Simulation summary

The cadmium–tin complex (Cd_In–Sn_In) in zinc-blende indium phosphide (F-43m) (defect charge of 0) was studied in DFT-r2SCAN, where its net Bader charge of one phosphorus atom located 1.4 Å from the centre of the defect equals -0.81 e, its mean QTAIM charge q(P) of 4 atoms 3.3 Å from the centre of the defect equals -0.81 e, its mean QTAIM charge q(In) of 4 atoms 3.6 Å from the centre of the defect equals 0.82 e, its mean QTAIM charge q(P) of 2 atoms 4.4 Å from the centre of the defect equals -0.82 e, its mean QTAIM charge q(In) of 4 atoms 5.5 Å from the centre of the defect equals 0.82 e and its net Bader charge of one indium atom located 6.2 Å from the centre of the defect equals 0.82 e. Within r²SCAN+rVV10//rev-vdW-DF2, the reaction Ni(CH2CHCH2)(Cp)* → Ni(CH2CHCH)(Cp)* + H* on Ni-terminated δ-Ni2Si(100) (axes b < a < c) precovered with 7.6 H per nm² (1.05 nm² surface supercell) (remark: the same calculation in rev-vdW-DF2 missed its lab check on clean surfaces' barriers; the barrier may be too high, as the path starts above the reactants' lowest state; the layer rearranges into a higher form than its reference, and a lower one may exist; it binds differently on the clean surface) is found to have a change in transition-state energy from the clean surface, with both energies relative to the gas of 1.87 eV. Within PW6B95-D3(BJ)//ωB97X-D3(BJ), the reactant complex of the gas-phase abstraction Ir(Me-amd)(CO)2 + O → Ir(CH3NC(CH2)NCH3)(CO)2 + OH (triplet; Me-amd: N,N'-dimethylacetamidinate) (remark: not checked against measurements) is found to have a H(298 K) − ΣH(free reactants, 298 K) of -108.8 kJ/mol. Within RPBE//rev-vdW-DF2, Ni(tmeda)Cl2 adsorbed on Al/Ni-terminated NiAl(110) precovered with 21.9 Ni per nm² (1.64 nm² cell, tmeda: tetramethylethylenediamine) (remark: the same calculation in rev-vdW-DF2 missed its lab check on clean surfaces; may include the slab's own magnetism; the program warned about an electronic state; an adsorbed state may be short-lived; may be bound too weakly, as this method favours another spin) is found to have an adsorption energy, with more negative values meaning stronger binding of -0.80 eV and an adsorption energy penalty vs. the clean surface (positive = weaker binding) of -0.72 eV. Within r²SCAN+rVV10, perovskite-phase SrHfO3 with Ge occupying 1 of the Hf sites in 8 formula units (fully optimized at 0 GPa, R-3 space group) (remark: not checked against measurements; functionals give different space groups) is found to have a proportion of the valence band edge derived from oxygen states of 0.97, a Hf weight at the conduction band minimum (CBM) of 0.57, an O weight at the conduction band minimum (CBM) of 0.18, a Ge weight at the conduction band minimum (CBM) of 0.16 and a Sr weight at the conduction band minimum (CBM) of 0.09. Within DFT-PBEsol, polar orthorhombic (Pca21) Hf0.5Zr0.5O2 with Ba on 3.12% of the cation sites and compensating vacancies on 1.56% of the O sites ((001) film at -2% biaxial strain, one quasi-random Zr16Hf15BaO63 cell, uniform polarization reversal with oxygen crossing the cation planes, through Pbcm) (remark: the same calculation in r2SCAN+rVV10 missed its lab check; real films switch at far lower fields) is found to have an intrinsic coercive field for forward switching, from the steepest slope of the energy path of 17.8 MV/cm and an ideal coercive field from the steepest point of the switching energy profile, backward of 20.1 MV/cm. The boron–carbon complex (B_Si–C_Si) in 3C-silicon carbide (F-43m) (3C polytype, charge 0, spin 1/2, about Cs symmetry, nucleus: C with 4 C at 1.57 to 1.68 Å, part of the defect, 1.57 Å from the atom with the most spin) was studied in r²SCAN on HSE06 geometries (remark: in a test radical the isotropic part was over 25% off the all-electron value), where its carbon-13 contact hyperfine coupling equals -21.5 MHz and its dipolar ¹³C hyperfine coupling constant T (A∥ = a_iso + 2T) equals 0.66 MHz. Within BEEF-vdW on rev-vdW-DF2 geometries, an ordered monolayer of the silanetriol C6H7F9O3Si (O-H* + R-Si(OH)3 → O-Si(OH)2R* + H2O, R = 1H,1H,2H,2H-perfluorohexyl) on hydroxylated α-Al2O3(0001) (15.3 bridging OH/nm²) (coverage 2.56 molecules nm⁻², 1 per surface cell) (remark: this kind of calculation missed its lab check; such changes were mostly too negative; the silanes aren't cross-linked) is found to have a ΔΦ (vacuum level shift, no band bending) of 0.89 eV. Within ωB97M-V/SMD//B3LYP-D4 with 12 explicit outer waters, aqueous [WO(H3SiO4)(OH)2(H2O)2] (octahedral, doublet, ligand bound by 1 O, protonated at O ×3; ligand, in any protonation state: silicate) is found to have a total IAO charge on the outer water molecules of 0.22 e. Within r²SCAN+rVV10, one H2O molecule in amorphous La2Hf2O7 (at one cell's lowest site, centred 2.39 Å from the nearest atom of the undisturbed glass, closest contact H to O 1.41 Å, at rest) (remark: a learned potential made the glass; for the intact gas, which may also react with the glass; a lower site may be missing) is found to have a net molecular charge (Bader) of -0.07 e, a largest bond distance within the molecule of 1.060 Å, a greatest distance moved by any atom of the glass of 0.30 Å and a glass strain energy of 0.47 eV. Within DFT-r2SCAN, Ar trapped at a vacancy of Al in Ni2Al3 (P-3m1) (the lowest of the inequivalent Al sites) (remark: not checked against measurements; includes the vacancy's move to another kind of site) is found to have a base-10 logarithm of the number of vacancies per host atom needed to bind half of the argon atoms at 100 °C of -48.2, a base-10 logarithm of the number of vacancies per host atom needed to bind half of the argon atoms at 400 °C of -27.2 and a base-10 logarithm of the number of vacancies per host atom needed to bind half of the argon atoms at 800 °C of -17.5. Within r²SCAN + T-matrix and Boltzmann transport, phosphorus in an interstitial position in zinc-blende GeSi (modeled as ordered, q = -1 defects at 1E20/cm³, no phonon scattering by electrons or holes) (remark: this method missed its lab check on dopants that give free carriers; the real, disordered material conducts heat much less well) is found to have an average phonon-defect scattering rate at 0.5 THz due to force-constant changes only of 0.21 ns⁻¹, an average phonon-defect scattering rate at 1 THz due to force-constant changes only of 11 ns⁻¹, an average phonon-defect scattering rate at 1.5 THz due to force-constant changes only of 140 ns⁻¹, an average phonon-defect scattering rate at 2 THz due to force-constant changes only of 28 ns⁻¹, an average phonon-defect scattering rate at 3 THz due to force-constant changes only of 92 ns⁻¹ and an average phonon-defect scattering rate at 4 THz due to force-constant changes only of 78 ns⁻¹. Within r²SCAN-D4//ωB97X-D3(BJ), the gas-phase dissociation ScCp2(SiH3) → ScCp(SiH3) + Cp (remark: not checked against measurements) is found to have an energy required to break the bond at T = 0 K of 4.41 eV. Within harmonic transition-state theory on optB88-vdW//rev-vdW-DF2, the reaction RuH2* → RuH* + H* on Al/Ru-terminated RuAl(110) (remark: the same calculation in rev-vdW-DF2 missed its lab check on barriers) is found to have a log10 kf(200 °C) in s⁻¹ of 10.5, a log10 kf(300 °C) in s⁻¹ of 10.9, a log10 kf(400 °C) in s⁻¹ of 11.3 and a log10 of the site-normalized backward rate constant in s⁻¹ at unit coverages, 300 °C of 9.2. Within r²SCAN ΔSCF on r²SCAN+rVV10 geometries, a C atom (bonded to 2 H, C and Al, and to Hf of the surface) of intact adsorbed AlEt3 on a-HfO2 (6.7 F/nm²) (θ = 0.84 nm⁻²) (remark: its lab check passed, but had no case like this; one small patch, and a learned potential made the glass; the surface is metastable, as it has a lower form) is found to have a C 1s core ionization energy (relative to the vacuum level of the surface with no adsorbate, calibrated using one experimental peak) of 289.19 eV. Within DFT-r2SCAN, the nitrogen–silicon complex (N_O–Si_La) in hexagonal lanthanum oxide (ground-state configuration in each charge state) (remark: not checked against measurements) is found to have a lowest principal value of the force dipole tensor at defect charge q = +2, Fermi level at the top of the valence band (positive when it dilates the crystal) of -14.5 eV, a middle of the three eigenvalues of the elastic dipole P, charge state q = +2, Fermi level pinned at the VBM, P > 0 for expansion of -6.3 eV and a P_max(q = +2, EF = E_VBM), largest eigenvalue of the elastic dipole tensor (positive = expansion) of 3.7 eV. a free-standing (001) film of 6 cation layers cut from monoclinic (P21/c) ZrO2 (2×1 cell, bare, doped with 2 La for Zr and 1 O vacancy per 54 Å² cell, dopants in the outermost cation layer) was studied in r²SCAN+rVV10 (remark: not checked against measurements; includes a lasting rearrangement of the host), where its mean effective coordination number (ECoN) of La equals 4.55, its avg. bond length (La) equals 2.358 Å, its average net Bader charge per La atom equals 2.15 e, its shortest La–La distance equals 4.63 Å, its minimum distance r_min from La to the O vacancy site equals 2.27 Å and its mean bond-vector change far from the dopant atoms equals 0.05 Å. the transition state of the gas-phase protolysis Al(CH3CH(CH3)O)(CH3)F + HF → Al(CH3CH(CH3)O)F2 + CH4 (via the spin-singlet route) was studied in ωB97X-D3(BJ), where its length of the forming H–C bond equals 1.60 Å and its Mayer's bond order for the nascent hydrogen-carbon bond equals 0.28. the reaction Mo(CH2CHCH2)Cp(CO)2* → Mo(CH2CHCH2)Cp(CO)* + CO* on Mo(110) precovered with 4.6 NH per nm² (1.75 nm² surface supercell) was studied in harmonic transition-state theory on rev-vdW-DF2 (remark: this method missed its lab check on clean surfaces' barriers; the barrier may be too high, as the path starts above the reactants' lowest state; may be too fast, as any rise to the separated fragments isn't counted), where its log10 kf(200 °C) in s⁻¹ equals 5.7, its log10 kf(300 °C) in s⁻¹ equals 6.9, its log10 kf(400 °C) in s⁻¹ equals 7.8 and its log10 of the reactive sticking coefficient at 300 °C, neglecting site blocking by the layer equals 0.0. The band of the antisymmetric deformation of CH3 bonded to C (mixed with the scissor of CH2 bonded to C and N; 3 modes per cell) at the reacting site after the step O-H* + (O)2Hf(NEtMe)2* → (O)3Hf(NEtMe)* + HNEtMe (earlier: Hf(NEtMe)4 binds at O-H and loses NEtMe as HNEtMe, then the grafted group loses NEtMe as HNEtMe to another O-H) on a-SiO2 with 4.1 surface OH sites per nm² (1.5 nm² supercell) was studied in r²SCAN+rVV10 (remark: one small patch, and a learned potential made the glass; the product may have lower forms), where its share of the assigned vibration in the band equals 54 %. Within transition-state theory on HSE06-D3(BJ)//r²SCAN+rVV10, the reaction AlCl3 → AlCl2* + Cl* (dissociative adsorption) on bare silicon (100) surface with p(2×2) buckled dimers (1.18 nm² surface cell) (remark: r2SCAN+rVV10 missed its lab check on barriers; a lower path may exist; the saddle may be that of another motion) is found to have a log10 surface reaction rate constant (s⁻¹, from the adsorbed state, 100 °C) of 5.8, a log10 surface reaction rate constant (s⁻¹, from the adsorbed state, 200 °C) of 7.3, a log10 surface reaction rate constant (s⁻¹, from the adsorbed state, 300 °C) of 8.2 and a log10 surface reaction rate constant (s⁻¹, from the adsorbed state, 400 °C) of 8.9. adsorbed MoBr4 on Si-terminated Mo3Si(110) carrying 5.9 pre-adsorbed I per nm² (1.35 nm² surface supercell) was studied in rev-vdW-DF2 (remark: an adsorbed state may be short-lived), where its Bader charge on the adsorbate (net) equals -0.03 e, its change in surface work function after adsorption equals 0.01 eV and its highest harmonic vibrational frequency of the adsorbate equals 311 1/cm. Within DFT-r2SCAN, an O atom (bonded to 1 Ga and 3 Zn; 3.32 Å from the defect) at interstitial H (charge -1; as a hydroxyl; nearest metals Zn at 2.3 Å, Zn at 2.4 Å, Zn at 2.6 Å, Ga at 2.6 Å and Zn at 2.6 Å) in non-crystalline Ga-Zn oxide of metal composition Ga:Zn = 1:5 (remark: such values missed their lab check; a learned potential made the glass; metals trap two of the electrons, and in HSE06 such forms are almost never as stable as charge +1; includes a lasting rearrangement of the glass) is found to have a ¹⁷O NMR quadrupolar coupling parameter C_Q of -1.19 MHz and an EFG tensor asymmetry of 0.72. Within r²SCAN+rVV10, polar orthorhombic ZrO2 (S.G. 29, Pca21), 3.12% O site vacancies, uncompensated (Zr32O62 supercell of a (111) film at -2% biaxial strain, uniform switching path where polar and spacer layers trade places in function) (remark: this method missed its lab check; real films switch at far lower fields) is found to have an intrinsic coercive field for forward switching, from the steepest slope of the energy path of 9.5 MV/cm and an ideal coercive field from the steepest point of the switching energy profile, backward of 7.1 MV/cm. thermal atomic layer deposition of W on W(110) from WBr5 and SiH4, with WBr5 dosed first (doses: 10 Pa for 2 s then 100 Pa for 10 s, with 5 s purges) was studied in a mean-field microkinetic model on r²SCAN+rVV10//rev-vdW-DF2 (worse than guessing on published processes) (remark: this model missed its lab check), where its ALD window upper limit (scan range 50–400 °C) equals 400 °C. The 13 O atoms (those within 4 Å of the defect) at an O vacancy (charge +2; the missing O was bonded to 2 Ga and 1 Zn; nearest metals Zn at 1.7 Å, Ga at 2.2 Å, Ga at 2.6 Å, Ga at 3.1 Å and Zn at 3.1 Å) in non-crystalline Ga-Zn oxide of metal composition Ga:Zn = 2:1 was studied in DFT-r2SCAN (remark: not checked against measurements; a learned potential made the glass; includes a lasting rearrangement of the glass; without the cell's charged background, about 0.2 eV higher per unit of positive charge), where its average initial-state O 1s core-level binding energy shift relative to the same atoms in the defect-free structure equals 0.01 eV. A surface O atom (bonded to Ga, and to Al of the adsorbate; accepting an H bond from O; 1.2 Å below the adsorbate-free surface's top heavy atom) beside the adsorbed product of the step O-H* + O-AlEt2* → (O)2AlEt* + C2H6 (earlier: AlEt3 monomer binds at O-H and loses Et as C2H6) on amorphous InGaZnO4 with 6.9 OH per nm² (coverage 0.86 per nm²) was studied in r²SCAN+rVV10 (remark: one small patch, and a learned potential made the glass; the surface is metastable, as it has a lower form; the product may have lower forms), where its r(O-Ga) equals 1.84 Å, its substrate–adsorbate bond distance d(O–Al) equals 1.78 Å and its H···acceptor distance of the hydrogen bond accepted from O equals 2.14 Å. An ordered monolayer of the carboxylic acid C12H24O2 (R-COOH → RCOO* + ½ H2, R = undecyl) on bare Au(111) was studied in BEEF-vdW on rev-vdW-DF2 geometries (remark: this kind of calculation missed its lab check; without the herringbone reconstruction), where its SAM packing density with the lowest energy per adsorbate (3.92 vs 4.58 vs 5.49) equals 4.58 molecules/nm². Within DFT-r2SCAN, an ordered alloy with Pb on 1 of 16 Ru sites in Ru (P63/mmc) (neutral Ru15Pb cell of symmetry P-6m2, in tension along [0001], other stresses relaxed) (remark: run without spin, though a magnetic state lies lower at the highest stress) is found to have a volume change at 1% tensile strain of 0.5 %, a volume change at 2.5% tensile strain of 1.3 %, a volume change at 5% tensile strain of 2.7 %, a volume change at 7.5% tensile strain of 4.2 %, a volume change at 8.8% tensile strain of 4.9 % and a volume change at 10% tensile strain of 5.6 %. Within DFT-r2SCAN, interstitial helium diffusion in hexagonal Al1 C1 Ti2 (P63/mmc) (remark: not checked against measurements) is found to have a classical energy barrier to three-dimensional migration (no ZPE) of 3.98 eV and an Em (3D diffusion, with ZPE) of 4.04 eV. A substitutional palladium impurity at the zinc site in cubic S3 Se1 Zn4 (P-43m) (chemically ordered alloy) was studied in r²SCAN with HSE06 band edges, where its maximum stable charge state, q_max equals 1 e and its minimum stable charge state equals -2 e. The F recoil in aluminum fluoride (α-AlF3 structure, struck atom bonded to 2 Al, 176-atom cell, T = 0 K, recoil about 3° off [10-10] and 49° off the nearest bond vector, passing 0.3 Å from the F atom 5.0 Å ahead, one 29.7 eV recoil run) was studied in r²SCAN molecular dynamics, where its kinetic energy of the primary knock-on atom at 30.27 fs equals 3.11 eV, its kinetic energy of the primary knock-on atom at 45.41 fs equals 0.38 eV, its kinetic energy of the primary knock-on atom at 70.15 fs equals 0.07 eV, its kinetic energy of the primary knock-on atom at 101.1 fs equals 0.90 eV, its kinetic energy of the primary knock-on atom at 151.48 fs equals 0.16 eV and its kinetic energy of the primary knock-on atom at 226.79 fs equals 0.07 eV.